Simulation summary

ωB97M-V//ωB97X-D3(BJ) predicts that WH(CH$_3$)$_5$ + H$_2$ → WH$_2$(CH$_3$)$_4$ + CH$_4$ (gas-phase protonolysis) (remark: this method missed its lab check on activation energies) has an activation enthalpy ΔH‡ at 298 K for the singlet pathway from isolated reactants of 27.5 kJ/mol.

ωB97M-V//ωB97X-D3(BJ) predicts that the gas-phase protolysis Mo((CH3)3CN)2(N(CH3)2)2 + H2O2 → Mo((CH3)3CN)2(N(CH3)2)(OOH) + HN(CH3)2 (remark: this method missed its lab check on activation energies) has an activation enthalpy ΔH‡ at 298 K for the singlet pathway from isolated reactants of -13.1 kJ/mol.

PBE0-D3(BJ)//ωB97X-D3(BJ) gives the gas-phase abstraction Al(CH$_3$CH(CH$_3$)O)(CH$_3$)$_2$ + CF$_3$ -> Al(CH$_3$C(CH$_3$)O)(CH$_3$)$_2$ + CHF$_3$ (remark: the same calculation in ωB97M-V missed its lab check on activation energies) an enthalpy barrier at 298 K with respect to the free reactants on the doublet potential energy surface of -3.8 kJ/mol.

PBE0-D3(BJ)//ωB97X-D3(BJ) gives the gas-phase oxidative addition NbHCp2 + NH3 → NbH2(NH2)Cp2 (remark: the same calculation in ωB97M-V missed its lab check on activation energies) an activation enthalpy ΔH‡ at 298 K for the singlet pathway from isolated reactants of 45.5 kJ/mol.

r²SCAN-D4//ωB97X-D3(BJ) predicts that the gas-phase oxidative addition Pt(CH2CHCH2)2 + CH3OH → PtH(CH2CHCH2)2(CH3O) (remark: the same calculation in ωB97M-V missed its lab check on activation energies) has an activation enthalpy ΔH‡ at 298 K for the singlet pathway from isolated reactants of 157.3 kJ/mol.

PBE0-D3(BJ)//ωB97X-D3(BJ) predicts that the reaction NbI$_5$(g) + SiHCl$_3$(g) → Nb(SiCl$_3$)I$_4$(g) + HI(g) (remark: not checked against measurements) has an activation enthalpy ΔH‡ at 298 K for the singlet pathway from isolated reactants of 82.0 kJ/mol.

PBE0-D3(BJ)//ωB97X-D3(BJ) gives GeH$_2$F$_2$ + HF → GeHF$_3$ + H$_2$ (gas-phase protonolysis) (remark: the same calculation in ωB97M-V missed its lab check on activation energies) an activation enthalpy ΔH‡ at 298 K for the singlet pathway from isolated reactants of 128.0 kJ/mol.

r²SCAN-D4//ωB97X-D3(BJ) gives the gas-phase abstraction SiH(N(CH3)2)3 + CH3 → Si(N(CH3)2)3 + CH4 (remark: the same calculation in ωB97M-V missed its lab check on activation energies) an enthalpy barrier at 298 K with respect to the free reactants on the doublet potential energy surface of 22.2 kJ/mol.

PBE0-D3(BJ)//ωB97X-D3(BJ) gives the gas-phase formation of WH(O)2Cl and SiCl(CH3)3 from WO2Cl2 and SiH(CH3)3 via ligand exchange (remark: not checked against measurements) an activation enthalpy ΔH‡ at 298 K for the singlet pathway from isolated reactants of 64.5 kJ/mol.

ωB97M-V//ωB97X-D3(BJ) gives RuOClF$_3$ + HCl → RuOCl$_2$F$_2$ + HF (gas-phase protonolysis) (remark: this method missed its lab check on activation energies) an activation enthalpy ΔH‡ at 298 K for the singlet pathway from isolated reactants of 35.3 kJ/mol.

PBE0-D3(BJ)//ωB97X-D3(BJ) predicts that the gas-phase formation of WBr4I and SiH2BrI from WBr5 and SiH2I2 via ligand exchange (remark: not checked against measurements; strong spin-orbit coupling is left out) has an enthalpy barrier at 298 K with respect to the free reactants on the doublet potential energy surface of 42.3 kJ/mol.

PBE0-D3(BJ)//ωB97X-D3(BJ) gives TaBr$_4$I + HI → TaBr$_3$I$_2$ + HBr (gas-phase protonolysis) (remark: the same calculation in ωB97M-V missed its lab check on activation energies; the saddle lies below the separated products) an activation enthalpy ΔH‡ at 298 K for the singlet pathway from isolated reactants of 7.4 kJ/mol.

PBE0-D3(BJ)//ωB97X-D3(BJ) predicts that gas-phase protolytic ligand exchange between PtF$_6$ and (CH$_3$)$_3$CNH$_2$ forming Pt((CH$_3$)$_3$CNH)F$_5$ and HF (remark: the same calculation in ωB97M-V missed its lab check on activation energies; strong spin-orbit coupling is left out) has a H(TS) − H(separated reactants) at 298 K on the triplet (S = 1) surface of -78.5 kJ/mol.

PBE0-D3(BJ)//ωB97X-D3(BJ) predicts that the gas-phase protolysis HfCl4 + CH3SH → Hf(CH3S)Cl3 + HCl (remark: the same calculation in ωB97M-V missed its lab check on activation energies; the saddle lies below the separated products) has an activation enthalpy ΔH‡ at 298 K for the singlet pathway from isolated reactants of 44.8 kJ/mol.

ωB97M-V//ωB97X-D3(BJ) predicts that the addition MoO$_2$(acac)2(g) + HI(g) → MoO(acac)2(OH)I(g) (acac: acetylacetonate) (remark: not checked against measurements) has an activation enthalpy ΔH‡ at 298 K for the singlet pathway from isolated reactants of 59.8 kJ/mol.

ωB97M-V//ωB97X-D3(BJ) gives Sn(N(CH$_3$)$_2$)4 + CH$_3$ → Sn(CH$_3$NCH$_2$)(N(CH$_3$)$_2$)3 + CH$_4$ (gas-phase abstraction) (remark: this method missed its lab check on activation energies) an enthalpy barrier at 298 K with respect to the free reactants on the doublet potential energy surface of 30.1 kJ/mol.